{"formula": "CmZnAsO", "sg": "P4/nmm", "xc": "r2SCAN", "Cm 6d electron count per atom (filled states)": 1.4, "centroid of the occupied Cm 6d PDOS (VBM set to zero) [eV]": -4.39, "Cm 5f electron count per atom (filled states)": 7.1, "centroid of the occupied Cm 5f PDOS (VBM set to zero) [eV]": -2.76, "number of 3d electrons per zinc atom in filled states": 10, "centre of gravity of the occupied Zn 3d states with respect to the top of the valence band [eV]": -7.49}